{"formula": "ligand-dissociation step Ru(CH3C(CH2)CHC(CH2)CH2)* ⟶ Ru* + CH3C(CH2)CHC(CH2)CH2* at the Ru(10-15) surface", "xc": "harmonic transition-state theory on r2SCAN+rVV10//rev-vdW-DF2", "remark": "the same calculation in rev-vdW-DF2 missed its lab check on barriers; an earlier saddle may be higher; no saddle, and the path may rise further", "base-10 logarithm of the forward reaction rate constant in s⁻¹ at 200 °C": 6.7, "base-10 logarithm of the forward reaction rate constant in s⁻¹ at 300 °C": 7.7, "base-10 logarithm of the forward reaction rate constant in s⁻¹ at 400 °C": 8.4, "log₁₀(k_−1/s⁻¹), reverse step, per site with θ = 1 for each reacting adsorbate, T = 300 °C": 5.6}
{"formula": "SiI2CH3* → CH3* + SiI2* on Mo(110)", "xc": "harmonic transition-state theory on RPBE//rev-vdW-DF2", "remark": "a reactant or product has no intact minimum; further bonds break past the saddle", "base-10 logarithm of the forward reaction rate constant in s⁻¹ at 200 °C": -0.3, "base-10 logarithm of the forward reaction rate constant in s⁻¹ at 300 °C": 1.9, "base-10 logarithm of the forward reaction rate constant in s⁻¹ at 400 °C": 3.4}